crystal; symmetry; system; method; remark; result
brownmillerite In2Ba2O5; -; gap: G0W0, wavelength: 589, thickness: 500; r2SCAN; -; calculated Kane parameter Ep for the transition across the lowest direct bandgap 0.00 eV
tetragonal Ga3Ru; #136; -; r2SCAN; -; E_form of the lowest-energy stoichiometric antisite pair 3.95 eV
orthorhombic PdFe5; #65; -; r2SCAN; -; net magnetic moment μ 2.43 μ_B/atom
Fe2CoAl4; C2/m; -; r2SCAN; -; E_form -0.18 eV per atom
monoclinic SnSe3; #11; -; r2SCAN+rVV10; -; volume 27.2 Å³/atom
triclinic Cr8GaY7Te8O48; #2; -; r2SCAN+U; -; net magnetic moment μ 0.00 μ_B/atom
rhombohedral TiHfC2; #166; -; r2SCAN+rVV10; -; compression modulus 254 GPa
SiAs4Se8; P-1; neutral Se vacancy; r2SCAN+rVV10; -; ΔM_tot per vacancy 0.00 μ_B
antiperovskite SnY3C(1 1 0) surface; -; -; r2SCAN; -; E_surf 1.32 J/m^2
barite-type BaSeO4; -; gap: HSE06, wavelength: 589, thickness: 500; r2SCAN+rVV10; -; calculated Kane parameter Ep for the transition across the lowest direct bandgap 0.08 eV
orthorhombic HgCu2SiTe2Se2(1 1 1) surface; #42; -; r2SCAN+rVV10; -; E_surf 0.47 J/m^2
Sr3WN4; Pmn21; -; r2SCAN; -; compression modulus 77 GPa
orthorhombic RuSi2(1 1 0) surface; #64; -; r2SCAN; -; E_surf 1.60 J/m^2
orthorhombic Ti7Al16AgO40; #42; -; r2SCAN; -; "highest magnetic moment on any atom 0.28 μ_B; volume magnetization μ0M 0.00 T; energy gain of the FM state over the most stable alternative spin configuration -2 meV per magnetic atom"
Er2RhGa3; Cm; (001) surface; r2SCAN+rVV10; -; E_surf 1.48 J/m^2
monoclinic Ra4Ge2O; #11; -; r2SCAN; -; "volumetric mass density 6.58 g/cm3; energy above the convex hull of competing phases 90 meV/atom; cohesion energy 3.36 eV per atom; density of states at the Fermi level 0.18 per eV per atom"
orthorhombic Nd3B2N4(1 1 0) surface; #71; -; r2SCAN; -; work function 2.46 eV
brookite TiO2; -; N_i; r2SCAN, against HSE06's band edges; -; "donor level below the CBM 1.68 eV; acceptor transition level relative to the valence band maximum 2.19 eV; deepest defect level measured from the nearest band edge 1.76 eV"
cubic CdMg3S4; #215; -; r2SCAN+rVV10; -; "elongation of the equilibrium morphology 1; equilibrium crystal shape (ECS) flatness 1; largest {hkl} Wulff area fraction 100 %; average surface energy γ_avg of the Wulff particle 0.729 J/m^2; formation energy of a 5 nm nanoparticle -1.287 eV per atom; sphericity of the equilibrium crystal shape 0.90"
B2 FeCo; Pm-3m; (110) surface, slab: large; the study of adsorption in BEEF-vdW (on RPBE's structures); -; "BEEF-vdW error estimate for E_ads(H) 0.07 eV; BEEF-vdW error estimate for E_ads(Cl) 0.15 eV; σ_BEEF-vdW(ΔE_ads(H) − ΔE_ads(Cl)) 0.15 eV"
monoclinic Nb2Te3; #12; S_i; r2SCAN+rVV10; for that concentration alone; binding energy of a single interstitial S atom -0.47 eV
triclinic In7Zn8ScP8S8; #1; -; HSE06; -; "calculated band gap with SOC 1.86 eV; volumetric mass density 4.21 g/cm3; energy above the convex hull of competing phases 94 meV/atom"
orthorhombic Al2Mn3B2; #65; -; r2SCAN; -; "highest magnetic moment on any atom 2.98 μ_B; volume magnetization μ0M 0.00 T; absolute value of the spin polarization at EF 0.00 %; energy gain of the FM state over the most stable alternative spin configuration -45 meV per magnetic atom"
rhombohedral CaSb2Te4; #166; -; HSE06; -; "calculated direct band gap 1.40 eV; calculated band gap with SOC 0.96 eV; volumetric mass density 5.34 g/cm3; energy above the convex hull of competing phases 41 meV/atom"